Calculated properties

With B3LYP-D4/C-PCM with no outer waters, we obtain for [Pd(CH₃N₅)(OH)(H₂O)₂]⁺ in aqueous solution (square planar, singlet, ligand bound by 1 ring N, protonated at ring N; ligand, in any protonation state: 5-aminotetrazolate) a d(Pd–N_ring) of 2.003 Å, a Pd–OOH distance of 1.976 Å, a length of the shortest Pd–OH₂ bond of 2.084 Å and a d_max(Pd–OH2) of 2.102 Å.
Calculations on the water-solvated [Pt(C₃H₂O₄)(H₂O)₂] complex (square planar, singlet, ligand bound by 2 carboxyl O; ligand, in any protonation state: malonate) with B3LYP-D4/C-PCM with no outer waters (remark: a structure keeps a stray imaginary mode) yield a d(Pt–O_carboxyl) of 1.994 Å and a distance between platinum and the coordinated water oxygen of 2.079 Å.
With DD-RSH-CAM, we obtain for Zn at an interstitial site (Znᵢ) in cubic strontium titanium oxide a d_min(Zn–O), q = +2 of 1.94 Å.
With optB88-vdW//rev-vdW-DF2, we obtain for C6* chain formation from the C6* ring on aluminum-terminated Al₃Ta(110) (chain-C6: a chain of bare carbon atoms, ring-C6: a ring of bare carbon atoms) (remark: not checked against measurements) a reaction energy with each species adsorbed separately of -0.63 eV.
Calculations on a short-circuited WN(0001)/HfO₂(111)/WN(0001) capacitor with a polar Pca2_1 film and N-terminated electrodes (6-cation-layer film, WN (NiAs structure) strained to the film lattice, abrupt monodomain model, polarization referenced to the cubic fluorite phase and pointing from the first layer to the last) with r²SCAN+rVV10 (remark: not checked against measurements; the electrode is strained by up to 5.0%; an electrode reconstructed) yield a mean net Bader charge on the cations of cation layer 1 of 2.64 e, a mean net Bader charge on the cations of cation layer 2 of 2.66 e, a mean net Bader charge on the cations of cation layer 3 of 2.66 e, a mean net Bader charge on the cations of cation layer 4 of 2.66 e, a mean net Bader charge on the cations of cation layer 5 of 2.66 e and a mean net Bader charge on the cations of cation layer 6 of 2.62 e.
With r²SCAN+rVV10, we obtain for monoclinic (P21/c) HfO2 with Sb on 18.8% of the cation sites and compensating vacancies on 4.69% of the O sites (stress-free, one quasi-random Hf26Sb6O61 cell) a lattice parameter β of the monoclinic cell of 98.2 ° and a volume per cation of 35.50 Å^3.
Calculations on a rearranged form of amorphous Si3N4 with F and NH, after replacing 3.4 N per nm² by 3 F each (periodic surface cell, 1.16 nm² in area) with HSE06//r²SCAN+rVV10 (remark: a rebuilt layer, which a real surface needn't reach; one patch of a glass that a learned potential made) yield a vacuum-level shift ΔE_vac from the unmodified surface, with the slab-interior potential as reference of 0.75 eV.
With r²SCAN+rVV10, we obtain for Al–Ge co-doped polar o-phase Hf₀.₅Zr₀.₅O₂ (Pca2_1) with Al on 12.5% and Ge on 6.25% of cation sites, compensated by vacancies on 3.12% of O sites (σ = 0, Hf₁₃Zr₁₃Al₄Ge₂O₆₂ SQS (one configuration), monodomain, direction 1 = longest axis, direction 3 = +P defined from the fluorite structure) (remark: not checked against measurements; the polar phase is strongly distorted) a second-order elastic constant C44 of 74 GPa, a second-order elastic constant C55 of 43 GPa and a second-order elastic constant C66 of 87 GPa.
With r²SCAN, we obtain for polar orthorhombic (Pca21) ZrO2 with Yb on 18.8% of the cation sites and compensating vacancies on 4.69% of the O sites (stress-free, one quasi-random Zr26Yb6O61 cell, single domain, axis 1 the long one and 3 along the polarization as counted from fluorite) (remark: not checked against measurements; the polar phase is strongly distorted) a piezoelectric coefficient d31 of 2.5 pm/V, a piezoelectric coefficient d32 of -3.3 pm/V, a piezoelectric coefficient d15 of 2.8 pm/V and a piezoelectric coefficient d24 of 8.9 pm/V.
Calculations on an O atom (bonded to 3 In and 1 Ga; 2.95 Å from the defect) at an O vacancy (charge +2; the missing O was bonded to 2 In, 1 Ga and 1 Zn; nearest metals Ga at 2.2 Å, Zn at 2.4 Å, In at 2.4 Å, In at 3.0 Å and Zn at 3.4 Å) in amorphous InGaZnO4 with r²SCAN (remark: not checked against measurements; a learned potential made the glass; without the cell's charged background, about 0.2 eV higher per unit of positive charge; with the core hole its sign may differ) yield an initial-state O 1s core-level shift (CLS) from the mean O binding energy in the defect-free film of 0.04 eV and an initial-state O 1s core-level binding energy shift relative to the same atom in the defect-free structure of 0.14 eV.
With PBEsol (partly with r²SCAN force constants) + T-matrix and Boltzmann transport, we obtain for a Cr substitutional on Mg (Cr_Mg) in MgO (magnesia) [Fm3̄m] (charge state +1, 3 unpaired electrons, free-carrier scattering neglected) (remark: the same calculation in r2SCAN missed its lab check on dopants that give free carriers; the defect's scattering is probably a little low; leaves out scattering by the defect's spin or reorientation) a κph (T = 300 K, n_def = 1 × 10¹⁷ cm⁻³) of 54.2 W/m-K, a lattice thermal conductivity (LTC) with 1 × 10^18 defects/cm^3 at T = 300 K of 54.2 W/m-K, a lattice thermal conductivity at 300 K for a defect concentration of 1 × 10¹⁹ cm⁻³ of 53.5 W/m-K, a κph (T = 300 K, N_def = 1 × 10²⁰ cm⁻³) of 48.6 W/m-K and a lattice thermal conductivity at 300 K for a defect concentration of 1 × 10²¹ cm⁻³ of 31.4 W/m-K.
Calculations on the ionizing collision of an electron with a free RuBr₄ molecule producing RuBr₃ + Br⁺ + 2e with ωB97M-V//ωB97X-D3(BJ) (remark: not checked against measurements) yield a 0 K thermochemical threshold energy of 13.59 eV.
With r²SCAN, we obtain for the O-C pair (Oᵢ–C_Si) in low quartz (silicon dioxide) (q = 0) a net Bader charge of one oxygen atom located 0.7 Å from the centre of the defect of -0.61 e, an average Bader charge of 2 O atoms 1.7 Å from the defect center of -1.39 e, an O QTAIM charge (single atom, 1.8 Å from the defect centre, lower-valued of 2 site types there) of -1.38 e, an O QTAIM charge (single atom, 1.8 Å from the defect centre, higher-valued of 2 site types there) of -0.79 e, a net Bader charge of one silicon atom located 2.6 Å from the centre of the defect of 3.23 e and a net Bader charge of one silicon atom located 3.0 Å from the centre of the defect of 3.21 e.
With HSE06 ΔSCF, we obtain for an In atom (bonded to 4 O at 2.02 to 2.06 Å; 3.6 Å from the defect's centre; 2.7 Å into the amorphous In2O3 from the interface) at an O vacancy with added 2 H (charge +4; 0.3 Å into the amorphous In2O3 from the interface) in a stack of all-amorphous HfO₂-on-In₂O₃ stack (remark: atoms' shifts narrowly missed their lab check; one small model of the interface; includes a wider rearrangement of the stack; atoms move off their sites; the passivant doesn't stay bonded at the defect) a XPS binding-energy shift of In 3d from the same atom's defect-free value of 0.70 eV.
With scalar-relativistic LDA, we obtain for an isolated system of one neutral phosphorus atom and one neutral iridium atom (lowest electronic state found, relative to the separated-atom limit) (remark: not checked against measurements; lacks spin-orbit coupling, which matters here) an energy relative to the separated atoms at R = 0.9 Å of 193.6 eV, an energy relative to the separated atoms at R = 1 Å of 117.6 eV, an energy relative to the separated atoms at R = 1.1 Å of 70.65 eV, an energy relative to the separated atoms at R = 1.2 Å of 40.92 eV, an energy relative to the separated atoms at R = 1.3 Å of 22.13 eV and an energy relative to the separated atoms at R = 1.4 Å of 10.26 eV.
Calculations on Cu3Au-type Pt₃Sn (r2SCAN lattice parameters and atomic positions) with LAK (remark: the lattice has imaginary phonons at 295 K in one or more functionals) yield a Sharvin conductance per unit area through the (001) plane of 0.210 ×10¹⁵ S/m², a Sharvin conductance per unit area through the (110) plane of 0.237 ×10¹⁵ S/m² and a Sharvin conductance per unit area through the (111) plane of 0.240 ×10¹⁵ S/m².